First-principles data

With GGA-PBEsol, we obtain for the (001) surface of CoTi2Se4 [C2/m] (10.7 Å film) a mean density of states in a window of roughly ±0.2 eV centred on EF of 0.583 states/eV per atom, a near-EF spin polarization of 7.56 % and a largest single-site spin moment (m_max) of 0.474 μ_B.
With PET-OMat-S (machine-learned potential), we obtain for V_Ir⁰ (next to 2 Fe, 6 Ir and 4 Rh) in intermetallic FeIr2Rh [Pmm2] (32-atom supercell, referenced to the pure elements) (remark: not the ground state) an E_form of 1.92 eV.
With HSE06, we obtain for the (100) surface of NiIn3 [P42/mnm] (16.9 Å film) a calculated energy gap of 0.00 eV.
Calculations on S [C222_1] with HSE03 yield a calculated energy gap of 2.44 eV. In the lab, S (Fddd) shows a band gap of 2.65 eV (direct).
Calculations on a (110)-oriented surface of intermetallic WRu5Al4 [P4/mmm] (thickness t = 8.4 Å) with HSE06 yield a work function of 4.80 eV.
With r²SCAN+D3(BJ), we obtain for Pb_Ta in 1T-S2Ta (5.56% Pb substitution) a unit cell dimension a of 3.417 angstrom, a cell length c of 5.880 angstrom, a doped-site bond distance d_avg, averaged over the 6 nearest neighbours of 2.657 angstrom and a volume change per atom of 2.435 %.
With r²SCAN+rVV10+SOC, we obtain for the platinum palladium antimonide Pt9Pd2Sb [P4/mmm] a mean density of states in a window of roughly ±0.4 eV centred on EF of 1.069 states/eV per atom.
Calculations on Li_Cr in B1 CrN (1/16 substitution) with GGA-PBEsol (remark: not the ground state) yield a mean density of states in a window of roughly ±0.4 eV centred on EF of 0.954 states/eV per atom, a near-EF spin polarization of 49.24 %, a net spin magnetic moment per cell of 26.22 μ_B and a largest single-site spin moment (m_max) of 1.638 μ_B.